First-principles data

* bare Rh(111), surface Rh atom (bonded to 9 Rh, and to C of the adsorbate; 0.1 Å above the adsorbate-free surface's top heavy atom; one of 5 alike) beside the adsorbed product of the step W(CO)5* → W(CO)4* + CO* (earlier: W(CO)6 dissociates at its bond to CO), coverage 1.01 per nm²: r²SCAN ΔSCF on r²SCAN+rVV10 geometries (remark: its lab check passed, but had no case like this; the product may have lower forms) core-level Rh 3d5/2 binding energy (from the Fermi level, calibrated to one measured line) 306.91 eV, core-level Rh 3d5/2 binding-energy shift (relative to the substrate's own line) -0.31 eV, initial-state part of the Rh 3d5/2 shift (relative to the substrate's own line) -0.44 eV, final-state (screening) part of the Rh 3d5/2 shift (relative to the substrate's own line) 0.13 eV